First-principles data

r2SCAN+rVV10 and r2SCAN run on ZnAl2Te4 in P-42m finished: max. longitudinal piezo coefficient e = 0.08 C/m², maximum longitudinal piezoelectric strain coefficient = 1.2 pC/N, largest piezoelectric shear constant d = 2.2 pC/N, magnitude of the hydrostatic piezoelectric coefficient d_h = 0.0 pC/N, piezoelectric voltage constant g_33 maximized over crystal orientation = 14.1 mV m/N, largest electromechanical coupling k_t² = 0.1 %
r2SCAN run on Zn3SeS2 in Cc finished: max. longitudinal piezo coefficient e = 0.09 C/m², maximum longitudinal piezoelectric strain coefficient = 1.0 pC/N, largest piezoelectric shear constant d = 1.8 pC/N, magnitude of the hydrostatic piezoelectric coefficient d_h = 0.0 pC/N, piezoelectric voltage constant g_33 maximized over crystal orientation = 12.8 mV m/N, largest electromechanical coupling k_t² = 0.1 %
r2SCAN run on GaSi3C3N in Pm finished: max. longitudinal piezo coefficient e = 0.47 C/m², maximum longitudinal piezoelectric strain coefficient = 1.0 pC/N, largest piezoelectric shear constant d = 1.6 pC/N, magnitude of the hydrostatic piezoelectric coefficient d_h = 0.4 pC/N, piezoelectric voltage constant g_33 maximized over crystal orientation = 10.0 mV m/N, largest electromechanical coupling k_t² = 0.4 %
r2SCAN run on Nb2FePdSn2 in I-42d finished: max. longitudinal piezo coefficient e = 1.91 C/m², maximum longitudinal piezoelectric strain coefficient = 15.0 pC/N, largest piezoelectric shear constant d = 34.5 pC/N, magnitude of the hydrostatic piezoelectric coefficient d_h = 0.0 pC/N, piezoelectric voltage constant g_33 maximized over crystal orientation = 37.4 mV m/N, largest electromechanical coupling k_t² = 4.0 %
r2SCAN+rVV10 and r2SCAN run on Cu3NbTe3S in R3m finished: max. longitudinal piezo coefficient e = 0.19 C/m², maximum longitudinal piezoelectric strain coefficient = 3.7 pC/N, largest piezoelectric shear constant d = 4.7 pC/N, magnitude of the hydrostatic piezoelectric coefficient d_h = 1.9 pC/N, piezoelectric voltage constant g_33 maximized over crystal orientation = 48.5 mV m/N, largest electromechanical coupling k_t² = 0.8 %
r2SCAN run on AgZn2GaSe4 in I-42m finished: max. longitudinal piezo coefficient e = 0.04 C/m², maximum longitudinal piezoelectric strain coefficient = 0.6 pC/N, largest piezoelectric shear constant d = 2.0 pC/N, magnitude of the hydrostatic piezoelectric coefficient d_h = 0.0 pC/N, piezoelectric voltage constant g_33 maximized over crystal orientation = 7.1 mV m/N, largest electromechanical coupling k_t² = 0.0 %
r2SCAN run on Pb3GeO5 in P2_1 finished: max. longitudinal piezo coefficient e = 0.47 C/m², maximum longitudinal piezoelectric strain coefficient = 9.6 pC/N, largest piezoelectric shear constant d = 9.5 pC/N, magnitude of the hydrostatic piezoelectric coefficient d_h = 6.9 pC/N, piezoelectric voltage constant g_33 maximized over crystal orientation = 84.0 mV m/N, largest electromechanical coupling k_t² = 3.6 %
r2SCAN+rVV10 and r2SCAN run on CdBeTe2 in P-4m2 finished: max. longitudinal piezo coefficient e = 0.01 C/m², maximum longitudinal piezoelectric strain coefficient = 0.1 pC/N, largest piezoelectric shear constant d = 0.5 pC/N, magnitude of the hydrostatic piezoelectric coefficient d_h = 0.0 pC/N, piezoelectric voltage constant g_33 maximized over crystal orientation = 1.6 mV m/N, largest electromechanical coupling k_t² = 0.0 %
r2SCAN run on HfZrO4 in P-4m2 finished: max. longitudinal piezo coefficient e = 1.67 C/m², magnitude of the hydrostatic piezoelectric coefficient d_h = 0.0 pC/N, piezoelectric voltage constant g_33 maximized over crystal orientation = 66.1 mV m/N
r2SCAN+U and HSE06 run on Mn3TiO8 in P6_3mc finished: max. longitudinal piezo coefficient e = 0.74 C/m², maximum longitudinal piezoelectric strain coefficient = 3.1 pC/N, largest piezoelectric shear constant d = 5.2 pC/N, magnitude of the hydrostatic piezoelectric coefficient d_h = 4.3 pC/N, piezoelectric voltage constant g_33 maximized over crystal orientation = 18.0 mV m/N, largest electromechanical coupling k_t² = 1.4 %
r2SCAN+rVV10 and r2SCAN run on MgHgSe2 in Cm finished: max. longitudinal piezo coefficient e = 0.36 C/m², maximum longitudinal piezoelectric strain coefficient = 8.3 pC/N, largest piezoelectric shear constant d = 14.5 pC/N, magnitude of the hydrostatic piezoelectric coefficient d_h = 0.6 pC/N, piezoelectric voltage constant g_33 maximized over crystal orientation = 79.1 mV m/N, largest electromechanical coupling k_t² = 1.6 %
r2SCAN run on Tb3CuSnS7 in P6_3 finished: max. longitudinal piezo coefficient e = 0.90 C/m², maximum longitudinal piezoelectric strain coefficient = 21.0 pC/N, largest piezoelectric shear constant d = 22.8 pC/N, magnitude of the hydrostatic piezoelectric coefficient d_h = 6.6 pC/N, piezoelectric voltage constant g_33 maximized over crystal orientation = 141 mV m/N, largest electromechanical coupling k_t² = 7.6 %
r2SCAN and HSE06 run on Mg2InIrO6 in R3 finished: max. longitudinal piezo coefficient e = 0.41 C/m², maximum longitudinal piezoelectric strain coefficient = 2.9 pC/N, largest piezoelectric shear constant d = 6.0 pC/N, magnitude of the hydrostatic piezoelectric coefficient d_h = 1.3 pC/N, piezoelectric voltage constant g_33 maximized over crystal orientation = 23.8 mV m/N, largest electromechanical coupling k_t² = 0.5 %
r2SCAN run on SrO3 in Aea2 finished: max. longitudinal piezo coefficient e = 0.73 C/m², maximum longitudinal piezoelectric strain coefficient = 16.6 pC/N, largest piezoelectric shear constant d = 26.1 pC/N, magnitude of the hydrostatic piezoelectric coefficient d_h = 3.3 pC/N, piezoelectric voltage constant g_33 maximized over crystal orientation = 227 mV m/N, largest electromechanical coupling k_t² = 9.9 %
r2SCAN+rVV10 and r2SCAN run on In7AlP8 in F-43m finished: max. longitudinal piezo coefficient e = 0.05 C/m², maximum longitudinal piezoelectric strain coefficient = 0.5 pC/N, largest piezoelectric shear constant d = 0.9 pC/N, magnitude of the hydrostatic piezoelectric coefficient d_h = 0.0 pC/N, piezoelectric voltage constant g_33 maximized over crystal orientation = 5.0 mV m/N, largest electromechanical coupling k_t² = 0.0 %
r2SCAN run on MgCdS2 in R3m finished: max. longitudinal piezo coefficient e = 0.36 C/m², maximum longitudinal piezoelectric strain coefficient = 6.2 pC/N, largest piezoelectric shear constant d = 10.6 pC/N, magnitude of the hydrostatic piezoelectric coefficient d_h = 0.1 pC/N, piezoelectric voltage constant g_33 maximized over crystal orientation = 90.8 mV m/N, largest electromechanical coupling k_t² = 2.0 %
r2SCAN+U and HSE06 run on SrLaFeO4 in I4mm finished: max. longitudinal piezo coefficient e = 1.46 C/m², maximum longitudinal piezoelectric strain coefficient = 10.7 pC/N, largest piezoelectric shear constant d = 14.2 pC/N, magnitude of the hydrostatic piezoelectric coefficient d_h = 0.7 pC/N, piezoelectric voltage constant g_33 maximized over crystal orientation = 43.8 mV m/N, largest electromechanical coupling k_t² = 3.6 %
r2SCAN run on RbGe3TaO9 in P-6c2 finished: max. longitudinal piezo coefficient e = 0.02 C/m², maximum longitudinal piezoelectric strain coefficient = 0.2 pC/N, largest piezoelectric shear constant d = 0.4 pC/N, magnitude of the hydrostatic piezoelectric coefficient d_h = 0.0 pC/N, piezoelectric voltage constant g_33 maximized over crystal orientation = 3.0 mV m/N, largest electromechanical coupling k_t² = 0.0 %
r2SCAN+U and HSE06 run on Ca2VO4 in I-42d finished: max. longitudinal piezo coefficient e = 0.12 C/m², maximum longitudinal piezoelectric strain coefficient = 2.6 pC/N, largest piezoelectric shear constant d = 16.3 pC/N, magnitude of the hydrostatic piezoelectric coefficient d_h = 0.0 pC/N, piezoelectric voltage constant g_33 maximized over crystal orientation = 31.8 mV m/N, largest electromechanical coupling k_t² = 0.1 %
r2SCAN run on Zn7P10 in Fdd2 finished: max. longitudinal piezo coefficient e = 0.51 C/m², maximum longitudinal piezoelectric strain coefficient = 7.2 pC/N, largest piezoelectric shear constant d = 8.0 pC/N, magnitude of the hydrostatic piezoelectric coefficient d_h = 3.5 pC/N, piezoelectric voltage constant g_33 maximized over crystal orientation = 45.2 mV m/N, largest electromechanical coupling k_t² = 1.6 %
r2SCAN run on ZnAlPSe in R3m finished: max. longitudinal piezo coefficient e = 0.13 C/m², maximum longitudinal piezoelectric strain coefficient = 0.9 pC/N, largest piezoelectric shear constant d = 1.3 pC/N, magnitude of the hydrostatic piezoelectric coefficient d_h = 0.9 pC/N, piezoelectric voltage constant g_33 maximized over crystal orientation = 10.1 mV m/N, largest electromechanical coupling k_t² = 0.1 %
r2SCAN+U and HSE06 run on TaV2O6 in P1 finished: max. longitudinal piezo coefficient e = 2.73 C/m², maximum longitudinal piezoelectric strain coefficient = 10.2 pC/N, largest piezoelectric shear constant d = 13.6 pC/N, magnitude of the hydrostatic piezoelectric coefficient d_h = 8.3 pC/N, piezoelectric voltage constant g_33 maximized over crystal orientation = 61.4 mV m/N, largest electromechanical coupling k_t² = 14.6 %
r2SCAN run on YScV2O8 in I-4m2 finished: max. longitudinal piezo coefficient e = 0.17 C/m², maximum longitudinal piezoelectric strain coefficient = 0.9 pC/N, largest piezoelectric shear constant d = 4.5 pC/N, magnitude of the hydrostatic piezoelectric coefficient d_h = 0.0 pC/N, piezoelectric voltage constant g_33 maximized over crystal orientation = 6.7 mV m/N, largest electromechanical coupling k_t² = 0.1 %
r2SCAN+U and PBEsol+U run on Ba3TiMo2O9 in C2 finished: max. longitudinal piezo coefficient e = 1.30 C/m², maximum longitudinal piezoelectric strain coefficient = 4.9 pC/N, largest piezoelectric shear constant d = 8.7 pC/N, magnitude of the hydrostatic piezoelectric coefficient d_h = 4.4 pC/N, piezoelectric voltage constant g_33 maximized over crystal orientation = 16.5 mV m/N, largest electromechanical coupling k_t² = 1.9 %
r2SCAN run on KLiSO4 in P31c finished: max. longitudinal piezo coefficient e = 0.21 C/m², magnitude of the hydrostatic piezoelectric coefficient d_h = 0.9 pC/N, largest electromechanical coupling k_t² = 1.1 %, maximum thickness-shear-mode (TSM) coupling coefficient k² = 2.6 %, maximum e_31,f of a clamped film = 0.18 C/m², highest figure of merit for piezoelectric energy harvesting = 0.71 GPa
r2SCAN+U and HSE06 run on CaNi(AsO4)(OH) in P212121 finished: max. longitudinal piezo coefficient e = 0.03 C/m², maximum longitudinal piezoelectric strain coefficient = 0.3 pC/N, largest piezoelectric shear constant d = 1.3 pC/N, magnitude of the hydrostatic piezoelectric coefficient d_h = 0.0 pC/N, piezoelectric voltage constant g_33 maximized over crystal orientation = 3.8 mV m/N, largest electromechanical coupling k_t² = 0.0 %
r2SCAN run on Ag2GaBO4 in I-4 finished: max. longitudinal piezo coefficient e = 0.38 C/m², maximum longitudinal piezoelectric strain coefficient = 4.9 pC/N, largest piezoelectric shear constant d = 12.7 pC/N, magnitude of the hydrostatic piezoelectric coefficient d_h = 0.0 pC/N, piezoelectric voltage constant g_33 maximized over crystal orientation = 48.0 mV m/N, largest electromechanical coupling k_t² = 0.7 %
r2SCAN+rVV10 and HSE06 run on C8H8Br2CoN4 in I4_122 finished: max. longitudinal piezo coefficient e = 0.00 C/m², maximum longitudinal piezoelectric strain coefficient = 0.0 pC/N, magnitude of the hydrostatic piezoelectric coefficient d_h = 0.0 pC/N, piezoelectric voltage constant g_33 maximized over crystal orientation = 0.0 mV m/N, largest electromechanical coupling k_t² = 0.0 %, maximum thickness-shear-mode (TSM) coupling coefficient k² = 0.1 %
r2SCAN run on Pb3Zr2TiO9 in Cm finished: max. longitudinal piezo coefficient e = 6.74 C/m², magnitude of the hydrostatic piezoelectric coefficient d_h = 20.4 pC/N, piezoelectric voltage constant g_33 maximized over crystal orientation = 114 mV m/N, largest electromechanical coupling k_t² = 33.8 %, maximum thickness-shear-mode (TSM) coupling coefficient k² = 63.2 %, maximum e_31,f of a clamped film = 10.3 C/m²
r2SCAN run on Ag2CdSiSeS3 in Cm finished: max. longitudinal piezo coefficient e = 0.36 C/m², maximum longitudinal piezoelectric strain coefficient = 9.0 pC/N, largest piezoelectric shear constant d = 17.7 pC/N, magnitude of the hydrostatic piezoelectric coefficient d_h = 0.8 pC/N, piezoelectric voltage constant g_33 maximized over crystal orientation = 103 mV m/N, largest electromechanical coupling k_t² = 1.7 %
r2SCAN+rVV10 and r2SCAN run on Ag4HfTe4 in I-42m finished: max. longitudinal piezo coefficient e = 0.15 C/m², maximum longitudinal piezoelectric strain coefficient = 5.6 pC/N, largest piezoelectric shear constant d = 13.5 pC/N, magnitude of the hydrostatic piezoelectric coefficient d_h = 0.0 pC/N, piezoelectric voltage constant g_33 maximized over crystal orientation = 70.0 mV m/N, largest electromechanical coupling k_t² = 0.4 %
r2SCAN+rVV10 and r2SCAN run on Cs2Te3 in Cmc21 finished: max. longitudinal piezo coefficient e = 0.50 C/m², maximum longitudinal piezoelectric strain coefficient = 20.1 pC/N, largest piezoelectric shear constant d = 31.2 pC/N, magnitude of the hydrostatic piezoelectric coefficient d_h = 20.9 pC/N, piezoelectric voltage constant g_33 maximized over crystal orientation = 165 mV m/N, largest electromechanical coupling k_t² = 7.7 %